* La2Zn4SnGe3 (P-4m2), B_i^{0} center, 30-atom supercell, referenced to the pure elements: optPBE-vdW (remark: doubtful: it includes the strain energy of another functional's geometry) E_f 1.78 eV
* MgGeP2 (P-4m2), v_P^{0} center, 32-atom supercell, referenced to the pure elements: PBEsol E_f 1.41 eV
* RaPtBiO6 (P312), neutral O interstitial, 27-atom cell, from the pure elements: r2SCAN E_f 3.11 eV
* Na2AgP (Cmcm), Ag_i^{0} center, 32-atom supercell, referenced to the pure elements: PBEsol E_f 1.43 eV
* Ga4NP2As (Pmm2), v_As^{0} center, 32-atom supercell, referenced to the pure elements: mBEEF (remark: doubtful: it includes the strain energy of another functional's geometry) E_f 2.47 eV
* LuScB2O6 (R-3), v_Lu^{0} center, 40-atom supercell, referenced to the pure elements: mBEEF (remark: doubtful: it includes the strain energy of another functional's geometry) E_f 15.10 eV
* Nb2W2S5Se3 (Cm), v_Se^{0} center (site 3 of 3), 24-atom supercell, referenced to the pure elements: rVV10 E_f 3.04 eV
* CoPtNi2 (I-4m2), neutral Co vacancy, 32-atom cell, from the pure elements: r2SCAN (remark: doubtful: the cells may be in different spin or electronic states, so their differences needn't come from the stated change) E_f 1.23 eV
* Mg2V2O7 (C2/c), Va_V^{0} center, 44-atom supercell, referenced to the pure elements: r2SCAN E_f 12.58 eV
* VCo2Pt (P4/mmm), Va_Co^{0} center, 32-atom supercell, referenced to the pure elements: PET-OMat-S (machine-learned potential) E_f 1.82 eV
* PdNb2S6 (C2/m), H_i^{0} center, 27-atom supercell, referenced to the pure elements: PET-OMat-S (machine-learned potential) (remark: doubtful: it includes the strain energy of another functional's geometry) E_f -0.08 eV
* BaPd2Al9 (P6/mmm), v_Al^{0} center (2-fold site), 24-atom supercell, referenced to the pure elements: HSE06 (remark: doubtful: it includes the strain energy of another functional's geometry) E_f 0.22 eV
* Ga3Al4P6As (R3m), Ga_Al^{0} center (site 3 of 4), 56-atom supercell, referenced to the pure elements: vdW-DF-C09 (remark: doubtful: it includes the strain energy of another functional's geometry) E_f 0.46 eV
* Ni6AgS8 (R-3), v_S^{0} center (next to 4 Ni), 30-atom supercell, referenced to the pure elements: r2SCAN E_f 0.86 eV
* Zr2PtPdAl2 (P-6m2), neutral Zr vacancy, 36-atom cell, from the pure elements: MS1 (remark: doubtful: it includes the strain energy of another functional's geometry) E_f 2.12 eV
* CoPt2Al (P4/mmm), neutral Al-on-Pt antisite, 32-atom cell, from the pure elements: LDA (remark: doubtful: it includes the strain energy of another functional's geometry) E_f -0.51 eV
* NbReS2Te2 (Imm2), v_S^{0} center (next to 2 Nb and 1 Re), 36-atom supercell, referenced to the pure elements: PET-OMat-S (machine-learned potential) E_f 3.32 eV
* Sc2Au2Zn3 (C2/m), Sc_Zn^{0} center (6-fold site), 28-atom supercell, referenced to the pure elements: PET-OMat-S (machine-learned potential) E_f 0.01 eV
* RuMn3S6 (R-3), v_Mn^{0} center (site 2 of 2), 30-atom supercell, referenced to the pure elements: PET-OMat-S (machine-learned potential) (remark: not the ground state) E_f 1.93 eV
* Si3C (Cmcm), O_i^{0} center, carbon-rich, 32 atoms/cell: LDA (remark: doubtful: it includes the strain energy of another functional's geometry) E_f -3.45 eV
* Mg6CrMnO8 (P4/mmm), O_i^{0} center, 32-atom supercell, referenced to the pure elements: LDA (remark: doubtful: it includes the strain energy of another functional's geometry) E_f -2.94 eV
* TiAu8 (I4/mmm), neutral Au vacancy (next to 10 Au and 2 Ti), 27-atom cell, Au-rich: PBEsol E_f 0.88 eV
* Sn3SbBi3 (P-1), Bi_i^{0} center, 28-atom supercell, referenced to the pure elements: LDA (remark: doubtful: it includes the strain energy of another functional's geometry) E_f 1.21 eV
* Al6As5Sb (C222), v_Al^{0} center (next to 4 As), 24-atom supercell, referenced to the pure elements: PET-OMat-S (machine-learned potential) E_f 3.81 eV